r2SCAN gives KGd₂Ru₈Si₄As₄ (space group P4/mmm, #123) (remark: the magnetic order is undecided) a largest atomic magnetic moment of 7.06 μB, a volume magnetization μ_0M of 0.00 T, an abs((N_↑ − N_↓)/(N_↑ + N_↓)) at E_F of 0.00 % and a ferromagnetic stabilization energy relative to the lowest competing magnetic order of -1.5 meV per magnetic atom. r2SCAN gives Ta₄MnAl₇ (space group R-3m, #166) a largest atomic magnetic moment of 2.26 μB, a volume magnetization μ_0M of 0.00 T, an abs((N_↑ − N_↓)/(N_↑ + N_↓)) at E_F of 0.00 % and a ferromagnetic stabilization energy relative to the lowest competing magnetic order of -66 meV per magnetic atom. r2SCAN+rVV10 predicts that K₂PtO₂ (space group I4/mmm, #139) has a largest atomic magnetic moment of 0.71 μB, a volume magnetization μ_0M of 0.00 T and a ferromagnetic stabilization energy relative to the lowest competing magnetic order of -9 meV per magnetic atom. r2SCAN+U gives CuAl₃O₆ (space group R-3, #148) (remark: the magnetic order is undecided) a largest atomic magnetic moment of 1.03 μB, a volume magnetization μ_0M of 0.27 T and a ferromagnetic stabilization energy relative to the lowest competing magnetic order of 0.0 meV per magnetic atom. r2SCAN gives Y3Zr2Sn2Bi (space group Cmcm) (remark: the magnetic order is undecided) a largest atomic magnetic moment of 0.05 μB, a volume magnetization μ_0M of 0.01 T, an abs((N_↑ − N_↓)/(N_↑ + N_↓)) at E_F of 5 % and a ferromagnetic stabilization energy relative to the lowest competing magnetic order of 0.0 meV per magnetic atom. r2SCAN predicts that RuIrF₆ (space group R-3, #148) (remark: the magnetic order is undecided) has a largest atomic magnetic moment of 0.62 μB, a volume magnetization μ_0M of 0.12 T and a ferromagnetic stabilization energy relative to the lowest competing magnetic order of 0.0 meV per magnetic atom. r2SCAN predicts that MnAl₂O₅ (space group Cmcm, #63) has a largest atomic magnetic moment of 2.42 μB, a volume magnetization μ_0M of 0.00 T and a ferromagnetic stabilization energy relative to the lowest competing magnetic order of -2 meV per magnetic atom. r2SCAN predicts that NaGdOs₃Si₃ (space group P4/nmm, #129) (remark: the magnetic order is undecided) has a largest atomic magnetic moment of 7.05 μB, a volume magnetization μ_0M of 0.58 T, an abs((N_↑ − N_↓)/(N_↑ + N_↓)) at E_F of 7 % and a ferromagnetic stabilization energy relative to the lowest competing magnetic order of 0.0 meV per magnetic atom. HSE06 predicts that SrLaPrCo₂ThO₈ (space group P4bm, #100) (remark: 4f moments left out) has a largest atomic magnetic moment of 2.48 μB, a volume magnetization μ_0M of 0.00 T and a ferromagnetic stabilization energy relative to the lowest competing magnetic order of -70.4 meV per magnetic atom. r2SCAN+rVV10 predicts that GaVI₂Br (space group Cmcm, #63) has a largest atomic magnetic moment of 2.45 μB, a volume magnetization μ_0M of 0.00 T and a ferromagnetic stabilization energy relative to the lowest competing magnetic order of -86 meV per magnetic atom. r2SCAN predicts that MnFe₂Al₃ (space group Pmmm, #47) has a largest atomic magnetic moment of 3.02 μB, a volume magnetization μ_0M of 0.00 T and an abs((N_↑ − N_↓)/(N_↑ + N_↓)) at E_F of 0.00 %. r2SCAN predicts that MnPdHg (space group P2₁/m, #11) has a largest atomic magnetic moment of 4.16 μB, a volume magnetization μ_0M of 0.00 T, an abs((N_↑ − N_↓)/(N_↑ + N_↓)) at E_F of 0.00 % and a ferromagnetic stabilization energy relative to the lowest competing magnetic order of -48.2 meV per magnetic atom. r2SCAN gives OsTe₁₅O₄₈ (space group R-3, #148) (remark: the magnetic order is undecided) a largest atomic magnetic moment of 0.79 μB, a volume magnetization μ_0M of 0.03 T and a ferromagnetic stabilization energy relative to the lowest competing magnetic order of -1 meV per magnetic atom. r2SCAN gives Nb₂Mo₂MnBeAlSi (space group Ima2, #46) a largest atomic magnetic moment of 2.90 μB, a volume magnetization μ_0M of 0.00 T, an abs((N_↑ − N_↓)/(N_↑ + N_↓)) at E_F of 0.00 % and a ferromagnetic stabilization energy relative to the lowest competing magnetic order of -39 meV per magnetic atom. r2SCAN gives Co4PtGe (space group Amm2) a largest atomic magnetic moment of 1.86 μB, a volume magnetization μ_0M of 1.14 T, an abs((N_↑ − N_↓)/(N_↑ + N_↓)) at E_F of 64 % and a ferromagnetic stabilization energy relative to the lowest competing magnetic order of 38.9 meV per magnetic atom. r2SCAN gives Ni5Ir10Au3 (space group P-3m1) (remark: the magnetic order is undecided) a largest atomic magnetic moment of 0.80 μB, a volume magnetization μ_0M of 0.18 T, an abs((N_↑ − N_↓)/(N_↑ + N_↓)) at E_F of 22 % and a ferromagnetic stabilization energy relative to the lowest competing magnetic order of 1 meV per magnetic atom.